Computed values

Within r2SCAN-D4/SMD//B3LYP-D4, F⁻ attack on a WO₂(OH)-OWO₂OH cluster representing WO₃ with W–O bond rupture in aqueous medium (4 extra explicit H2O, [etchant] = 1 M, incoming ligand coordinates to the metal first) (remark: this method missed its lab check; includes the metal's uptake of water; the metal may hold too few waters; forms with a further bridge, which can be much lower, were left out) is found to have a reactant-complex free energy at 25 °C, referenced to the free reactants of -68.0 kJ mol⁻¹, a G_rel of the W–F bond-forming, H-transfer transition state TS1 (25 °C, zero at separated reactants) of -60.4 kJ mol⁻¹, a free energy of intermediate 1 (bond not yet cleaved, new ligand other than water bound to the metal) at 25 °C with respect to the separated reactants of -101.3 kJ mol⁻¹, a G_rel of the 2nd TS (H transfer, 25 °C, reference: reactants at infinite separation) of -65.7 kJ mol⁻¹, a G_rel of intermediate 2 after coordination of a new non-water ligand to the metal and before bond cleavage (25 °C, reference: separated reactants) of -76.8 kJ mol⁻¹ and a ΔG(separated reactants → W-O cleavage TS3) at 25 °C of -61.6 kJ mol⁻¹.
Within r2SCAN-D4/SMD//B3LYP-D4, the aqueous cleavage of the Si-N bond of Si(OSi(OH)3)(OH)2-NHSiH3 (a cluster model of nitride with silica on it) by H2F3⁻ (plus 3 explicit H2O, etchant conc. 1 M, proceeding associatively) (remark: this method missed its lab check) is found to have a reactant-complex free energy at 25 °C, referenced to the free reactants of -3.2 kJ mol⁻¹, a relative Gibbs energy of TS1 (Si-F formation, 25 °C, separated reactants taken as zero) of 21.6 kJ mol⁻¹, a ΔG of the adduct intermediate with respect to the separate reactants at 25 °C of -34.7 kJ mol⁻¹, a ΔG(isolated reactants → transition state 2) for cleavage of the Si–N bond at 25 °C of -22.4 kJ mol⁻¹ and a relative free energy of the product complex (PC) at 25 °C, with the sum of the isolated reactants set to zero of -74.4 kJ mol⁻¹.
Within PBE0-D3(BJ)/SMD//B3LYP-D4, the aqueous cleavage of the Sn-O bond of SnF3-OSi(OH)3 (a cluster model of a silicate of Sn) by HF with H3O⁺ (3 further explicit waters, etchant at 1 mol/L, its parts already together, a path on which the metal first binds the new group) (remark: this method missed its lab check; includes the metal's uptake of water; the metal may hold too few waters; forms with a further bridge, which can be much lower, were left out) is found to have a reactant-complex free energy at 25 °C, referenced to the free reactants of -72.7 kJ mol⁻¹, a G_rel of the Sn–F bond-forming, H-transfer transition state TS1 (25 °C, zero at separated reactants) of -27.9 kJ mol⁻¹, a free energy of intermediate 1 (bond not yet cleaved, new ligand other than water bound to the metal) at 25 °C with respect to the separated reactants of -89.7 kJ mol⁻¹, a G_rel of intermediate 2 after coordination of a new non-water ligand to the metal and before bond cleavage (25 °C, reference: separated reactants) of -84.6 kJ mol⁻¹, a ΔG(separated reactants → Sn-O cleavage TS3) at 25 °C of -49.1 kJ mol⁻¹ and a relative free energy of the product complex (PC) at 25 °C, with the sum of the isolated reactants set to zero of -96.2 kJ mol⁻¹.
the cleavage of the Si–N bond in the cluster model Si(OSiH₃)₂(NH₂)–NHSiH₃ of silicon oxynitride by HF₂⁻ and NH₄⁺ in water (with 3 extra water molecules treated explicitly, 1 mol L⁻¹ preassembled etchant, via an associative pathway) was studied in r2SCAN-D4/SMD//B3LYP-D4 (remark: this method missed its lab check), where its reactant-complex free energy at 25 °C, referenced to the free reactants equals 17.7 kJ mol⁻¹, its relative Gibbs energy of TS1 (Si-F formation, 25 °C, separated reactants taken as zero) equals 22.8 kJ mol⁻¹, its Gibbs energy change from the separated reactants to the first intermediate (adduct) at 25 °C equals -30.7 kJ mol⁻¹, its Gibbs free energy change ΔG on going from the separated reactants to the second TS (Si–F bond formation) at 25 °C equals 4.6 kJ mol⁻¹, its ΔG(IM2) relative to isolated reactants (adduct, T = 25 °C) equals -25.9 kJ mol⁻¹ and its ΔG‡ for H transfer via TS3 measured from the separated reactants at 25 °C equals -28.9 kJ mol⁻¹.
Within ωB97M-V/C-PCM//B3LYP-D4, Nb-N cleavage by aqueous HF₂⁻ etchant on surface-oxidized Nb nitride (surface cluster model NbO(OH)₂-NHNbO(OH)₂) (3 extra explicit H2O, [etchant] = 1 M, incoming ligand coordinates to the metal first) (remark: this method missed its lab check; includes the metal's uptake of water; the metal may hold too few waters; forms with a further bridge, which can be much lower, were left out) is found to have a reactant-complex free energy at 25 °C, referenced to the free reactants of -100.9 kJ mol⁻¹, a relative Gibbs energy of TS1 (Nb-F formation, 25 °C, separated reactants taken as zero) of -87.7 kJ mol⁻¹, a free energy of intermediate 1 (bond not yet cleaved, new ligand other than water bound to the metal) at 25 °C with respect to the separated reactants of -140.6 kJ mol⁻¹, a G_rel of intermediate 2 after coordination of a new non-water ligand to the metal and before bond cleavage (25 °C, reference: separated reactants) of -166.6 kJ mol⁻¹ and a relative free energy of the product complex (PC) at 25 °C, with the sum of the isolated reactants set to zero of -220.2 kJ mol⁻¹.
the aqueous cleavage of the Ti-N bond of TiF3-NH2 (a cluster model of the oxidised surface of a nitride of Ti) by water (3 further explicit waters, in pure water, hydrolysis) was studied in ωB97M-V/C-PCM//B3LYP-D4 (remark: this method missed its lab check; includes the metal's uptake of water; the metal may hold too few waters), where its reactant-complex free energy at 25 °C, referenced to the free reactants equals -112.3 kJ mol⁻¹, its ΔGTS relative to the free reactants for Ti–N bond scission at 25 °C equals -63.5 kJ mol⁻¹ and its relative free energy of the product complex (PC) at 25 °C, with the sum of the isolated reactants set to zero equals -108.3 kJ mol⁻¹.
Within LC-ωPBE-D3(BJ)/SMD//B3LYP-D4, acid hydrolysis of the Si-C bond of SiF₃-CH₂Cl by H₃O⁺ in water (cluster model of an as-deposited or plasma-treated low-k film) (plus 3 explicit H2O, etchant conc. 1 M, proceeding associatively) (remark: this method missed its lab check; probably too high, as the hydronium must stay beside the bond) is found to have a reactant-complex free energy at 25 °C, referenced to the free reactants of 39.1 kJ mol⁻¹, a G_rel of the Si–O bond-forming, H-transfer transition state TS1 (25 °C, zero at separated reactants) of 83.6 kJ mol⁻¹, a ΔG of the adduct intermediate with respect to the separate reactants at 25 °C of 64.6 kJ mol⁻¹, a ΔG‡_TS2 vs. infinitely separated reactants, Si-O formation, Si-C scission and H transfer, 25 °C of 178.3 kJ mol⁻¹ and a relative free energy of the product complex (PC) at 25 °C, with the sum of the isolated reactants set to zero of -48.6 kJ mol⁻¹.
Within PBE0-D3(BJ)/SMD//B3LYP-D4, the breaking of the silicon-silicon bond in SiH₂(SiH₃)-SiH₃ (a molecular model of silicon) by the OH⁻ ion in water (1 additional explicit water molecule(s), etchant 1 mol/L, associative pathway) (remark: this method missed its lab check; with so few waters the separated reactants lie too high, so the etchant seems too reactive) is found to have a reactant-complex free energy at 25 °C, referenced to the free reactants of 26.7 kJ mol⁻¹, a Gibbs energy change from the separated reactants to the first intermediate (adduct) at 25 °C of 7.7 kJ mol⁻¹, a Gibbs energy change from the separated reactants to transition state 2 (Si–Si bond scission) at 25 °C of 16.6 kJ mol⁻¹, a Gibbs free energy of the second intermediate (bond cleaved, new group on the central atom) relative to the separated reactants at 25 °C of 11.3 kJ mol⁻¹, a ΔG‡ for H transfer via TS3 measured from the separated reactants at 25 °C of 8.2 kJ mol⁻¹ and a relative free energy of the product complex (PC) at 25 °C, with the sum of the isolated reactants set to zero of -60.2 kJ mol⁻¹.